Simulation summary

| Crystal | Symmetry | System | Method | Remark | E<sub>vac</sub> − E<sub>CBM</sub> [eV] |
|---|---|---|---|---|---|
| GaAlO<sub>3</sub> (11-20) | R3c, No. 161 | 9.8 Å thick | DFT (PBE) | - | 4.92 |
| Bi<sub>2</sub>Sb<sub>2</sub>SeTe<sub>5</sub> | Cm, No. 8 | two-dimensional crystal, N = 2 layers | PBE+D3 | doubtful | 4.28 |